Within DFT-r2SCAN, Ta substituting for La in LaAu5 (P6/mmm) (1 in 6) is found to have an electronic DOS in a window of about ±0.4 eV centered on the Fermi energy of 0.481 states/eV per atom. Within MACE-MPA-0 (machine-learned potential), a neutral Co vacancy in Ir2CoPt (R3m) (36-atom cell, from the pure elements) is found to have an energy of formation of 1.57 eV. The (110) surface of L21 AlFe₂Mn (t_film = 6.0 Å) was studied in PET-OMat-S (machine-learned potential) (remark: not the ground state), where its E_surf equals 2.36 J m⁻². Within DFT-HSE06, a neutral aluminum vacancy in Na₃AlAs₂ (sodium aluminum arsenide) (Ibam, orthorhombic) (supercell size: 48 atoms) is found to have an average outward displacement of the defect's nearest neighbors of 0.024 Å and a largest displacement magnitude among host-lattice atoms of 0.192 Å. intermetallic VNi₂Al (P4/mmm, tetragonal) was studied in DFT (LDA), where its electronic DOS in a window of about ±0.4 eV centered on the Fermi energy equals 0.892 states/eV per atom. intermetallic Zr₃CoNi₂Al₃ (P6̄2m, hexagonal) was studied in BLYP, where its volume per atom equals 16.5 Å3/atom. A neutral arsenic vacancy in lithium arsenide (Li₃As) (P6₃/mmc, hexagonal) (24-atom supercell, As-rich conditions) was studied in rev-vdW-DF2 (remark: doubtful: it includes the strain energy of another functional's geometry), where its energy of formation equals 3.72 eV. Within DFT-r2SCAN, a neutral Co vacancy in Hf3Co (Cmcm) (24-atom cell) is found to have an electronic DOS in a window of about ±0.4 eV centered on the Fermi energy of 1.139 states/eV per atom.